Simulation summary

Q: What does r2SCAN+rVV10 give for the adsorbed H atom on suspended single-layer penta-PdS2 (remark: such values missed their lab check)?
A: The transition level ε(+/0) measured from the VBM is 0.36 eV, the transition level ε(+/0) measured down from the CBM is 1.07 eV, the (+1/0) transition level referenced to vacuum is -5.39 eV, the transition level ε(0/−) measured from the VBM is 1.00 eV, the transition level ε(0/−) measured down from the CBM is 0.43 eV and the (0/-1) transition level referenced to vacuum is -4.75 eV.

Task: estimate the DD-RSH-CAM result for Sb at the Ga position in monoclinic ordered Ga0.125Al0.875N (Cm, #8) (ordered alloy) (remark: a charge may not be stable).
Answer: transition level ε(0/−) measured from the VBM 5.29 eV, transition level ε(0/−) measured down from the CBM 0.69 eV, transition level ε(−/2−) measured from the VBM 5.40 eV and transition level ε(−/2−) measured down from the CBM 0.58 eV

Q: What does DD-r2SCAN give for Al at the Sn position in cassiterite (O2Sn) (ground-state configuration in each charge state) (remark: not checked against measurements)?
A: The transition level ε(0/−) measured from the VBM is 1.39 eV, the shift per unit pressure of the (0/-1) defect level measured from the valence band edge, E_T − E_V is -5 meV/GPa and the pressure coefficient of the depth of the (0/-1) charge transition level below the conduction band edge is 58 meV/GPa.

Task: estimate the dielectric-dependent range-separated hybrid r2SCAN result for Mo_Te + V_Te (same atomic plane) in a free-standing 2H-MoTe2 ML (remark: the same atoms are lower as another defect; such values missed their lab check).
Answer: transition level ε(+/0) measured from the VBM 0.44 eV, transition level ε(+/0) measured down from the CBM 1.47 eV, (+1/0) transition level referenced to vacuum -4.96 eV, transition level ε(0/−) measured from the VBM 1.07 eV, transition level ε(0/−) measured down from the CBM 0.84 eV and (0/-1) transition level referenced to vacuum -4.33 eV

Q: What does HSE06 hybrid DFT give for Hf at the B position in cubic BN (F-43m, #216) (remark: spin-orbit coupling matters here, and is left out; less sure for a partly filled d or f shell; the host's gap may be too narrow; this method missed its lab check)?
A: The transition level ε(+/0) measured from the VBM is 5.11 eV and the transition level ε(+/0) measured down from the CBM is 0.68 eV.

Q: What does G0W0 from r2SCAN + r2SCAN+rVV10 relaxation energies give for Sc at the W position in 2H-S2W (remark: less sure for a partly filled d or f shell; not converged with the cell's size; not checked against measurements)?
A: The transition level ε(−/2−) measured from the VBM is 0.99 eV.

Q: What does DD-r2SCAN give for the H–H complex (H_i–H_i) in hexagonal La2O3 (ground-state configuration in each charge state) (remark: the pair may not be bound; not checked against measurements)?
A: The transition level ε(0/2−) measured from the VBM is 4.11 eV, the shift per unit pressure of the (0/-2) defect level measured from the valence band edge, E_T − E_V is 13 meV/GPa and the pressure coefficient of the depth of the (0/-2) charge transition level below the conduction band edge is -10 meV/GPa.

Q: What does r2SCAN with HSE06 band edges give for B at the O position in ferroelectric orthorhombic HfO2 (at the 4a Wyckoff position with 3 Hf + 1 O neighbours, average distance 2.21 Å) (remark: an unsure finite-size correction; the host's gap may be too narrow)?
A: The transition level ε(5+/3+) measured from the VBM is 3.39 eV and the transition level ε(5+/3+) measured down from the CBM is 2.69 eV.

Q: What does r2SCAN+rVV10 on r2SCAN geometries give for interstitial Na in Si-rich a-SiN:H (13 at.% H) (energetically preferred site of each cell, arithmetic mean over cells) (remark: not checked against measurements; the glass is a bond-switching model; charge or spin leaves the guest in some cells)?
A: The transition level ε(+/0) measured from the VBM is 1.85 eV.

Task: estimate the HSE06 hybrid DFT result for N_O in amorphous In-Ga-Zn-O (In:Ga:Zn = 2:1:2) (O site with d(O–Ga) = 1.90 Å and d(O–Zn) = 2.05, 2.05, 2.05 Å in the defect-free cell) (remark: a learned potential made the glass; not checked against measurements, and a related check on crystals missed; one site in one model).
Answer: transition level ε(+/−) measured from the VBM 2.17 eV

Task: estimate the DD-r2SCAN result for the Au–F complex (Au_Si–F_i) in Si-I (total spin moment of 1 μB in the +1 charge state and 2 μB in the 0 charge state) (remark: it has rearranged away from the named sites; the spin is unsure).
Answer: transition level ε(+/0) measured from the VBM 0.34 eV and transition level ε(+/0) measured down from the CBM 0.80 eV

Task: estimate the G0W0 from r2SCAN + r2SCAN relaxation energies result for Ru at an interstitial site in m-O2Zr (remark: a lower state may be missing; less sure for a partly filled d or f shell; an unsure finite-size correction; the host's gap may be too narrow; not converged with the cell's size; not checked against measurements).
Answer: transition level ε(3+/2+) measured from the VBM 1.93 eV